Relaxed structures from a DFT study of these cases:
- tris(acetylacetonato)ruthenium adsorbed on amorphous HfO2 with 6.7 OH per nm²
- the reaction O-H* + Ru(acac)3 → O-Ru(acac)2* + Hacac (Ru(acac)3 = tris(acetylacetonato)ruthenium) on amorphous HfO2 with 6.7 OH per nm²
- the reaction Ru(acac)3 → Ru(acac)2* + acac* (Ru(acac)3 = tris(acetylacetonato)ruthenium) on amorphous HfO2 with 6.7 OH per nm²

They can include metastable forms and reference structures, such as a clean host or a free molecule. Learned potentials proposed many of the starting structures, and made any amorphous part.

A slab (C15H49Hf56O132Ru, net moment 1 μB), relaxed in r2SCAN+rVV10 with the first 98 atoms held:
253
Lattice="15.2472 0 0 -0.319 15.6743 0 0 0 35" pbc="T T F"
H 7.604 2.005 6
H -0.179 9.842 6
O 8.225 2.324 6.655
O 0.442 10.161 6.655
H 1.45 0.731 7.021
H 4.524 0.804 7.006
H 8.914 8.568 7.021
H 11.988 8.641 7.006
O 8.821 7.727 7.479
O 1.038 15.564 7.479
O 3.826 1.022 7.627
O 11.291 8.86 7.627
H 10.919 1.131 7.691
H 3.136 8.968 7.691
O 7.547 5.319 7.87
O -0.236 13.156 7.87
O 5.129 7.232 8.066
O 12.593 15.069 8.066
Hf 7.816 3.453 8.209
H 10.625 4.383 8.22
Hf 0.032 11.29 8.209
H 2.842 12.22 8.22
O 5.897 3.012 8.3
O 10.089 3.586 8.312
O 13.361 10.85 8.3
O 2.306 11.423 8.312
O 10.721 0.922 8.61
Hf 7.031 7.106 8.558
O 2.938 8.759 8.61
Hf 14.495 14.944 8.558
O 2.511 3.734 8.75
O 9.975 11.571 8.75
O 11.856 6.194 8.916
Hf 10.344 7.409 8.914
O 4.073 14.031 8.916
Hf 2.561 15.247 8.914
Hf 4.123 2.649 8.981
H 1.353 7.215 8.958
Hf 11.587 10.486 8.981
H 8.817 15.052 8.958
O 14.827 1.235 9.287
O 7.044 9.072 9.287
O 0.89 6.638 9.578
O 8.354 14.475 9.578
O 14.596 4.25 9.751
Hf 4.214 7.455 9.782
O 6.813 12.088 9.751
Hf 11.678 15.292 9.782
O 8.764 6.704 9.932
O 0.981 14.541 9.932
Hf 10.463 2.474 10.042
Hf 2.68 10.312 10.042
O 3.262 1.059 10.13
O 8.433 2.797 10.117
Hf 1.417 4.688 10.109
O 10.726 8.896 10.13
O 0.65 10.634 10.117
Hf 8.881 12.526 10.109
Hf 13.088 5.505 10.356
O 3.423 5.713 10.39
O 6.07 6.754 10.431
Hf 5.305 13.342 10.356
O 10.887 13.55 10.39
O 13.534 14.591 10.431
O 11.571 4.074 10.567
O 3.788 11.911 10.567
O 12.37 1.489 10.836
Hf 14.381 2.308 10.78
O 4.586 9.326 10.836
Hf 6.598 10.145 10.78
O 4.514 3.097 10.872
O 11.978 10.934 10.872
O 10.217 0.44 10.973
O 13.995 7.212 10.951
O 2.434 8.277 10.973
O 6.212 15.049 10.951
O 1.076 2.909 11.216
O 8.54 10.746 11.216
O 6.831 4.718 11.661
Hf 7.788 6.702 11.7
Hf 0.68 7.495 11.69
O 14.295 12.555 11.661
Hf 0.005 14.54 11.7
Hf 8.144 15.332 11.69
Hf 4.758 4.939 11.828
Hf 12.222 12.776 11.828
Hf 2.804 2.056 11.92
Hf 10.268 9.893 11.92
O 0.854 5.526 11.956
O 8.318 13.363 11.956
O 11.955 6.266 12.061
O 4.172 14.104 12.061
O 10.081 2.694 12.168
Hf 8.046 3.218 12.179
O 13.575 4.257 12.203
O 2.298 10.531 12.168
Hf 0.263 11.055 12.179
O 5.792 12.094 12.203
O 1.737 0.349 12.336
O 14.593 0.89 12.265
O 7.28 1.347 12.333
O 9.203 8.185 12.338
O 6.816 8.726 12.26
O 14.739 9.185 12.328
O 9.193 5.189 12.548
O 1.401 13.029 12.547
O 3.047 4.083 12.594
Hf 11.306 4.392 12.633
O 10.513 11.915 12.593
Hf 3.538 12.221 12.639
Hf 11.376 0.891 12.743
O 4.583 6.866 12.793
Hf 13.143 7.808 12.761
Hf 3.582 8.728 12.756
O 12.05 14.699 12.795
Hf 5.358 15.629 12.786
O 4.231 1.263 13.154
O 11.673 9.075 13.161
O 9.634 0.084 13.469
O 12.133 2.626 13.491
O 1.84 7.913 13.472
O 4.358 10.453 13.508
Hf 14.951 4.734 13.609
O 14.534 6.73 13.607
Hf 7.174 12.563 13.604
O 6.782 14.568 13.606
O 7.345 6.655 13.724
O 14.807 14.5 13.728
O 5.154 4.56 13.916
O 12.616 12.399 13.918
Hf 0.571 0.935 13.988
Hf 8.034 8.769 13.986
O 2.186 2.277 14.222
O 7.885 3.577 14.246
O 9.647 10.117 14.237
O 0.1 11.405 14.248
O 14.93 2.77 14.262
O 7.147 10.601 14.282
O 10.694 4.804 14.531
O 2.902 12.627 14.519
Hf 3.081 4.206 14.579
Hf 10.549 12.054 14.576
Hf 5.465 6.68 14.743
Hf 0.96 13.35 14.748
O 11.819 0.541 14.835
O 1.388 5.269 14.808
Hf 8.734 5.509 14.757
O 8.864 13.124 14.774
Hf 12.94 14.524 14.755
H 14.997 7.177 14.918
O 4.017 8.369 14.854
H 7.229 14.977 14.928
O 5.965 1.403 15.019
O 13.398 9.227 15.009
Hf 3.673 1.023 15.145
Hf 13.131 2.314 15.142
O 13.411 4.495 15.096
O 9.434 7.591 15.078
O 5.638 12.344 15.075
O 1.656 15.434 15.062
Hf 11.133 8.863 15.165
Hf 5.346 10.147 15.174
O 4.457 14.933 15.203
O 12.236 7.082 15.323
O 14.252 0.582 15.398
Hf 6.19 3.422 15.377
Hf 2.194 7.263 15.392
O 6.46 8.402 15.373
Hf 13.648 11.259 15.374
Hf 9.667 15.13 15.374
O 3.742 5.925 15.625
O 11.203 13.78 15.626
O 4.109 3.021 15.822
O 0.12 7.422 15.838
O 11.569 10.867 15.823
O 6.818 5.377 15.864
O 14.279 13.204 15.862
O 7.601 15.225 15.852
Hf 11.873 5.266 16.09
Hf 4.108 13.147 16.064
O 11.993 3.102 16.715
O 9.767 5.308 16.711
O 4.202 11.019 16.681
O 2.013 13.241 16.688
Hf 6.284 0.324 16.807
Hf 13.716 8.148 16.801
H 8.643 11.057 16.836
H 7.8 12.617 16.937
O 10.111 0.669 16.963
H 11.27 2.512 17.001
O 2.341 8.326 17.065
O 4.205 0.829 17.231
O 6.681 2.459 17.172
O 14.097 10.274 17.171
H 3.571 10.526 17.227
O 11.652 8.701 17.252
H 1.691 13.814 17.391
H 9.384 5.768 17.462
C 8.163 11.764 17.513
H 9.356 0.707 17.569
H 4.133 1.714 17.61
O 13.002 6.223 17.62
H 1.571 8.43 17.643
H 7.512 9.185 17.569
H 11.598 9.586 17.631
O 5.255 14.094 17.563
H 6.445 7.163 17.917
H 7.137 2.64 17.997
H 14.533 10.445 18.009
H 4.702 7.481 18.097
C 6.858 9.745 18.223
H 1.11 11.304 18.174
H 8.905 12.135 18.227
H 5.744 13.525 18.188
C 7.04 11.131 18.269
O 7.355 0.428 18.519
H 13.313 5.926 18.476
O 14.816 8.246 18.506
C 5.682 7.558 18.586
C 5.902 8.997 18.933
O 6.282 11.951 18.893
H 15.08 7.493 19.036
H 0.293 12.562 19.136
H 7.14 15.335 19.088
C 1.021 11.752 19.164
O 3.314 11.369 19.364
H 5.625 6.961 19.498
C 2.381 12.2 19.602
O 5.154 9.439 19.869
H 0.679 10.977 19.858
H 4.845 0.228 20.163
C 2.569 13.464 20.184
H 1.713 14.126 20.21
Ru 5.044 11.368 20.394
C 3.784 13.983 20.631
O 4.874 13.318 20.783
C 3.91 15.442 20.942
H 3.263 0.267 20.966
O 6.736 11.277 21.436
O 3.867 10.875 21.921
H 4.431 15.578 21.891
C 6.765 11.01 22.687
H 8.765 10.287 22.763
C 4.315 10.668 23.099
H 8.597 11.996 23.127
C 8.141 11.016 23.284
C 5.657 10.727 23.493
H 2.724 9.433 23.783
C 3.256 10.329 24.108
H 2.525 11.138 24.149
H 8.131 10.788 24.347
H 5.862 10.52 24.534
H 3.669 10.164 25.1

A slab (C15H49Hf56O132Ru, net moment 1 μB), relaxed in r2SCAN+rVV10 with the first 98 atoms held:
253
Lattice="15.2472 0 0 -0.319 15.6743 0 0 0 35" pbc="T T F"
H 7.604 2.005 6
H -0.179 9.842 6
O 8.225 2.324 6.655
O 0.442 10.161 6.655
H 1.45 0.731 7.021
H 4.524 0.804 7.006
H 8.914 8.568 7.021
H 11.988 8.641 7.006
O 8.821 7.727 7.479
O 1.038 15.564 7.479
O 3.826 1.022 7.627
O 11.291 8.86 7.627
H 10.919 1.131 7.691
H 3.136 8.968 7.691
O 7.547 5.319 7.87
O -0.236 13.156 7.87
O 5.129 7.232 8.066
O 12.593 15.069 8.066
Hf 7.816 3.453 8.209
H 10.625 4.383 8.22
Hf 0.032 11.29 8.209
H 2.842 12.22 8.22
O 5.897 3.012 8.3
O 10.089 3.586 8.312
O 13.361 10.85 8.3
O 2.306 11.423 8.312
O 10.721 0.922 8.61
Hf 7.031 7.106 8.558
O 2.938 8.759 8.61
Hf 14.495 14.944 8.558
O 2.511 3.734 8.75
O 9.975 11.571 8.75
O 11.856 6.194 8.916
Hf 10.344 7.409 8.914
O 4.073 14.031 8.916
Hf 2.561 15.247 8.914
Hf 4.123 2.649 8.981
H 1.353 7.215 8.958
Hf 11.587 10.486 8.981
H 8.817 15.052 8.958
O 14.827 1.235 9.287
O 7.044 9.072 9.287
O 0.89 6.638 9.578
O 8.354 14.475 9.578
O 14.596 4.25 9.751
Hf 4.214 7.455 9.782
O 6.813 12.088 9.751
Hf 11.678 15.292 9.782
O 8.764 6.704 9.932
O 0.981 14.541 9.932
Hf 10.463 2.474 10.042
Hf 2.68 10.312 10.042
O 3.262 1.059 10.13
O 8.433 2.797 10.117
Hf 1.417 4.688 10.109
O 10.726 8.896 10.13
O 0.65 10.634 10.117
Hf 8.881 12.526 10.109
Hf 13.088 5.505 10.356
O 3.423 5.713 10.39
O 6.07 6.754 10.431
Hf 5.305 13.342 10.356
O 10.887 13.55 10.39
O 13.534 14.591 10.431
O 11.571 4.074 10.567
O 3.788 11.911 10.567
O 12.37 1.489 10.836
Hf 14.381 2.308 10.78
O 4.586 9.326 10.836
Hf 6.598 10.145 10.78
O 4.514 3.097 10.872
O 11.978 10.934 10.872
O 10.217 0.44 10.973
O 13.995 7.212 10.951
O 2.434 8.277 10.973
O 6.212 15.049 10.951
O 1.076 2.909 11.216
O 8.54 10.746 11.216
O 6.831 4.718 11.661
Hf 7.788 6.702 11.7
Hf 0.68 7.495 11.69
O 14.295 12.555 11.661
Hf 0.005 14.54 11.7
Hf 8.144 15.332 11.69
Hf 4.758 4.939 11.828
Hf 12.222 12.776 11.828
Hf 2.804 2.056 11.92
Hf 10.268 9.893 11.92
O 0.854 5.526 11.956
O 8.318 13.363 11.956
O 11.955 6.266 12.061
O 4.172 14.104 12.061
O 10.081 2.694 12.168
Hf 8.046 3.218 12.179
O 13.575 4.257 12.203
O 2.298 10.531 12.168
Hf 0.263 11.055 12.179
O 5.792 12.094 12.203
O 1.743 0.347 12.337
O 14.603 0.876 12.253
O 7.279 1.346 12.329
O 9.202 8.184 12.337
O 6.813 8.724 12.264
O 14.745 9.184 12.33
O 9.191 5.188 12.548
O 3.048 4.08 12.594
Hf 11.306 4.393 12.635
O 10.512 11.918 12.595
Hf 3.525 12.227 12.634
O 1.41 13.026 12.552
Hf 11.373 0.89 12.746
Hf 3.588 8.723 12.748
O 4.587 6.862 12.796
Hf 13.142 7.797 12.779
O 12.051 14.703 12.792
Hf 5.361 15.64 12.764
O 11.687 9.091 13.149
O 4.217 1.242 13.161
O 9.629 0.074 13.469
O 12.135 2.623 13.491
O 1.85 7.908 13.473
O 4.35 10.458 13.493
Hf 14.959 4.733 13.596
O 14.559 6.732 13.602
Hf 7.172 12.567 13.61
O 6.756 14.566 13.609
O 7.346 6.657 13.729
O 14.812 14.497 13.729
O 5.154 4.561 13.917
O 12.617 12.404 13.917
Hf 0.578 0.928 13.985
Hf 8.039 8.767 13.99
O 2.19 2.274 14.234
O 14.928 2.76 14.217
O 7.888 3.569 14.245
O 9.652 10.109 14.23
O 0.105 11.409 14.244
O 7.147 10.602 14.26
O 10.704 4.809 14.527
O 2.915 12.637 14.533
Hf 3.086 4.21 14.578
Hf 10.547 12.049 14.58
O 11.814 0.539 14.838
O 1.394 5.269 14.799
Hf 8.752 5.512 14.758
Hf 5.476 6.684 14.754
O 4.03 8.373 14.843
O 8.854 13.11 14.802
Hf 0.955 13.344 14.758
Hf 12.938 14.522 14.752
H 15.01 7.162 14.915
H 7.221 14.992 14.923
O 5.944 1.39 15.015
O 13.41 9.23 15.004
Hf 13.137 2.316 15.14
O 13.444 4.489 15.112
O 9.445 7.58 15.064
Hf 11.142 8.852 15.148
Hf 5.349 10.147 15.143
O 5.632 12.329 15.097
O 1.666 15.422 15.071
Hf 3.677 1.021 15.164
O 12.245 7.076 15.238
O 4.462 14.919 15.316
O 14.254 0.583 15.392
Hf 6.195 3.424 15.374
Hf 2.196 7.277 15.388
O 6.468 8.416 15.397
Hf 13.654 11.252 15.373
Hf 9.663 15.123 15.378
O 3.743 5.933 15.632
O 11.202 13.779 15.624
O 4.118 3.029 15.823
O 0.132 7.41 15.838
O 11.578 10.866 15.818
O 7.594 15.244 15.842
O 6.816 5.368 15.864
O 14.282 13.208 15.859
Hf 11.901 5.277 16.094
Hf 4.096 13.106 16.089
H 0.436 3.461 16.367
O 11.965 3.107 16.678
O 9.782 5.311 16.704
O 4.217 10.942 16.719
O 1.989 13.147 16.711
Hf 6.268 0.317 16.802
Hf 13.732 8.142 16.802
O 10.107 0.654 16.977
H 11.225 2.534 16.952
H 1.967 2.887 17.037
O 2.329 8.46 16.997
H 3.494 10.358 17.016
O 6.672 2.445 17.169
O 11.662 8.712 17.227
O 14.147 10.281 17.158
O 4.205 0.867 17.255
C 0.911 3.042 17.258
H 9.325 0.719 17.547
H 0.439 2.083 17.485
H 9.39 5.75 17.464
H 1.601 13.616 17.454
H 4.159 1.752 17.636
O 12.963 6.274 17.594
H 1.559 8.492 17.587
H 11.613 9.617 17.558
O 5.227 14.068 17.618
H 7.151 2.624 17.981
H 14.613 10.45 17.98
H 2.678 4.799 18.176
C 0.737 3.979 18.405
O 7.395 0.408 18.488
H 13.104 6.105 18.549
O 14.801 8.243 18.515
H 5.521 13.78 18.482
C 1.785 4.815 18.79
O 14.817 3.954 18.936
H 7.357 15.316 18.992
H 14.877 7.494 19.115
H 11.65 1.316 19.178
H 3.569 6.69 19.177
H 11.289 7.499 19.589
C 1.752 5.739 19.845
C 2.857 6.738 19.998
H 2.427 7.741 20.033
H 12.535 8.644 20.021
C 11.741 1.376 20.268
O 13.317 6.069 20.256
C 11.853 7.895 20.434
H 2.106 1.04 20.569
H 10.887 1.939 20.642
C 13.016 2.082 20.623
H 14.104 0.266 20.655
H 11.719 0.359 20.656
O 0.823 5.817 20.719
C 14.196 1.337 20.774
O 12.921 3.348 20.753
Ru 14.531 4.526 20.811
H 3.37 6.569 20.947
C 0.209 1.822 21.128
C 12.673 6.819 21.074
H 11.182 8.373 21.144
C 1.348 0.867 21.337
O 0.521 3.054 21.301
H 0.708 15.503 21.294
H 1.818 1.067 22.301
C 12.725 6.724 22.464
O 14.272 4.933 22.766
H 12.124 7.432 23.015
C 13.499 5.834 23.222
C 13.46 5.917 24.72
H 13.234 4.93 25.127
H 14.451 6.194 25.087
H 12.73 6.639 25.077

A slab (C15H49Hf56O132Ru, net moment 1 μB), relaxed in r2SCAN+rVV10 with the first 98 atoms held:
253
Lattice="15.2472 0 0 -0.319 15.6743 0 0 0 35" pbc="T T F"
H 7.604 2.005 6
H -0.179 9.842 6
O 8.225 2.324 6.655
O 0.442 10.161 6.655
H 1.45 0.731 7.021
H 4.524 0.804 7.006
H 8.914 8.568 7.021
H 11.988 8.641 7.006
O 8.821 7.727 7.479
O 1.038 15.564 7.479
O 3.826 1.022 7.627
O 11.291 8.86 7.627
H 10.919 1.131 7.691
H 3.136 8.968 7.691
O 7.547 5.319 7.87
O -0.236 13.156 7.87
O 5.129 7.232 8.066
O 12.593 15.069 8.066
Hf 7.816 3.453 8.209
H 10.625 4.383 8.22
Hf 0.032 11.29 8.209
H 2.842 12.22 8.22
O 5.897 3.012 8.3
O 10.089 3.586 8.312
O 13.361 10.85 8.3
O 2.306 11.423 8.312
O 10.721 0.922 8.61
Hf 7.031 7.106 8.558
O 2.938 8.759 8.61
Hf 14.495 14.944 8.558
O 2.511 3.734 8.75
O 9.975 11.571 8.75
O 11.856 6.194 8.916
Hf 10.344 7.409 8.914
O 4.073 14.031 8.916
Hf 2.561 15.247 8.914
Hf 4.123 2.649 8.981
H 1.353 7.215 8.958
Hf 11.587 10.486 8.981
H 8.817 15.052 8.958
O 14.827 1.235 9.287
O 7.044 9.072 9.287
O 0.89 6.638 9.578
O 8.354 14.475 9.578
O 14.596 4.25 9.751
Hf 4.214 7.455 9.782
O 6.813 12.088 9.751
Hf 11.678 15.292 9.782
O 8.764 6.704 9.932
O 0.981 14.541 9.932
Hf 10.463 2.474 10.042
Hf 2.68 10.312 10.042
O 3.262 1.059 10.13
O 8.433 2.797 10.117
Hf 1.417 4.688 10.109
O 10.726 8.896 10.13
O 0.65 10.634 10.117
Hf 8.881 12.526 10.109
Hf 13.088 5.505 10.356
O 3.423 5.713 10.39
O 6.07 6.754 10.431
Hf 5.305 13.342 10.356
O 10.887 13.55 10.39
O 13.534 14.591 10.431
O 11.571 4.074 10.567
O 3.788 11.911 10.567
O 12.37 1.489 10.836
Hf 14.381 2.308 10.78
O 4.586 9.326 10.836
Hf 6.598 10.145 10.78
O 4.514 3.097 10.872
O 11.978 10.934 10.872
O 10.217 0.44 10.973
O 13.995 7.212 10.951
O 2.434 8.277 10.973
O 6.212 15.049 10.951
O 1.076 2.909 11.216
O 8.54 10.746 11.216
O 6.831 4.718 11.661
Hf 7.788 6.702 11.7
Hf 0.68 7.495 11.69
O 14.295 12.555 11.661
Hf 0.005 14.54 11.7
Hf 8.144 15.332 11.69
Hf 4.758 4.939 11.828
Hf 12.222 12.776 11.828
Hf 2.804 2.056 11.92
Hf 10.268 9.893 11.92
O 0.854 5.526 11.956
O 8.318 13.363 11.956
O 11.955 6.266 12.061
O 4.172 14.104 12.061
O 10.081 2.694 12.168
Hf 8.046 3.218 12.179
O 13.575 4.257 12.203
O 2.298 10.531 12.168
Hf 0.263 11.055 12.179
O 5.792 12.094 12.203
O 1.738 0.349 12.337
O 14.596 0.89 12.265
O 7.277 1.35 12.329
O 9.199 8.187 12.339
O 6.812 8.73 12.268
O 14.741 9.183 12.329
O 1.405 13.026 12.546
O 3.049 4.079 12.597
Hf 11.307 4.391 12.634
O 9.19 5.19 12.551
O 10.514 11.913 12.593
Hf 3.534 12.225 12.638
Hf 11.374 0.89 12.744
Hf 3.591 8.728 12.749
O 4.585 6.864 12.792
Hf 13.144 7.806 12.762
O 12.048 14.699 12.794
Hf 5.357 15.636 12.773
O 4.222 1.254 13.16
O 11.676 9.074 13.162
O 9.629 0.089 13.466
O 12.133 2.624 13.492
O 1.841 7.914 13.466
O 4.359 10.456 13.496
Hf 14.952 4.727 13.609
O 14.533 6.725 13.607
Hf 7.171 12.57 13.604
O 6.768 14.57 13.6
O 7.342 6.659 13.729
O 14.808 14.498 13.728
O 5.152 4.565 13.923
O 12.617 12.401 13.915
Hf 0.576 0.93 13.992
Hf 8.038 8.769 13.996
O 2.187 2.273 14.236
O 7.882 3.575 14.247
O 9.654 10.114 14.242
O 0.104 11.403 14.242
O 14.93 2.764 14.261
O 7.159 10.608 14.275
O 10.694 4.802 14.533
O 2.912 12.637 14.523
Hf 3.083 4.206 14.583
Hf 10.55 12.05 14.575
Hf 0.963 13.345 14.749
O 11.816 0.539 14.836
O 1.387 5.267 14.798
Hf 8.734 5.51 14.759
Hf 5.465 6.687 14.752
O 4.026 8.372 14.842
O 8.866 13.133 14.755
Hf 12.939 14.52 14.754
H 14.984 7.137 14.926
H 7.222 14.988 14.916
O 5.952 1.394 15.022
O 13.406 9.219 15.012
Hf 13.131 2.309 15.143
O 13.413 4.491 15.099
O 9.444 7.584 15.072
O 5.636 12.335 15.085
O 1.66 15.421 15.068
Hf 3.679 1.014 15.161
Hf 11.14 8.861 15.167
Hf 5.352 10.153 15.157
O 12.237 7.08 15.33
O 4.457 14.915 15.261
O 14.251 0.578 15.398
Hf 6.187 3.417 15.383
Hf 2.18 7.276 15.369
O 6.466 8.415 15.396
Hf 13.658 11.256 15.373
Hf 9.661 15.125 15.371
O 3.729 5.94 15.626
O 11.202 13.776 15.629
O 4.113 3.025 15.827
O 0.112 7.384 15.845
O 11.59 10.865 15.814
O 7.596 15.235 15.835
O 6.814 5.374 15.871
O 14.277 13.202 15.858
Hf 11.875 5.264 16.092
Hf 4.104 13.108 16.09
H 8.401 11.611 16.585
O 11.995 3.099 16.718
O 9.766 5.306 16.713
O 4.191 10.962 16.683
O 1.987 13.169 16.694
Hf 6.281 0.311 16.813
Hf 13.723 8.147 16.805
O 10.105 0.633 16.982
H 11.274 2.511 17.011
O 2.288 8.483 16.959
H 3.49 10.397 17.052
O 4.206 0.851 17.25
O 6.666 2.447 17.184
O 14.136 10.277 17.165
O 11.664 8.717 17.261
H 9.822 12.297 17.44
H 1.617 13.698 17.406
H 9.382 5.78 17.455
H 1.52 8.544 17.548
C 8.95 11.649 17.528
H 9.327 0.69 17.559
H 4.147 1.742 17.615
O 12.992 6.228 17.629
H 11.629 9.612 17.618
O 5.233 14.086 17.582
H 9.289 10.63 17.75
H 5.752 6.877 17.896
H 4.285 7.927 17.88
H 7.162 2.63 17.985
H 14.627 10.45 17.973
O 7.433 0.382 18.473
H 13.307 5.929 18.483
C 5.078 7.495 18.491
O 14.849 8.24 18.491
H 5.344 13.687 18.456
C 8.032 12.068 18.63
O 6.935 11.412 18.67
H 7.377 15.209 18.851
H -0.116 7.487 19.011
H 7.644 7.479 19.092
H 4.589 6.842 19.222
C 5.823 8.566 19.224
H 3.169 14.517 19.209
H 9.342 13.592 19.294
C 7.19 8.369 19.508
C 8.427 13.065 19.532
H 1.852 13.358 19.464
O 5.136 9.569 19.599
O 4.467 12.416 19.768
C 2.656 13.911 19.959
H 9.675 7.831 20.16
C 7.962 9.131 20.374
H 10.046 9.547 20.438
Ru 5.966 11.21 20.403
C 3.597 12.917 20.576
C 9.37 8.728 20.695
C 7.781 13.435 20.723
H 2.205 14.556 20.709
O 7.568 10.195 20.982
H 9.229 14.987 21.119
O 6.779 12.837 21.243
H 7.541 15.435 21.398
C 8.272 14.627 21.49
H 9.467 8.563 21.77
C 3.431 12.579 21.914
O 5.063 10.868 22.173
H 2.642 13.093 22.445
H 8.349 14.375 22.548
C 4.119 11.577 22.626
C 3.727 11.284 24.045
H 3.668 10.205 24.189
H 2.782 11.747 24.318
H 4.509 11.656 24.711
